Q: What does HSE06@PBE give for a neutral vacancy on the S sublattice (site 1 of 2) in Pb5 S3 Se2 in C2/m (30-site supercell)?
A: The calculated widest gap near the Fermi level is 0.514 eV and the calculated gap between filled and empty levels is 0.514 eV.

Q: What does HSEsol give for a neutral vacancy on the Cd sublattice (4-fold site) in Cd2 I1 P1 in P3m1 (36-site supercell)?
A: The calculated widest gap near the Fermi level is 0.645 eV, the calculated gap between filled and empty levels is 0.000 eV, the net spin moment of the cell is 2 μB and the largest spin moment on one atom is 0.229 μB.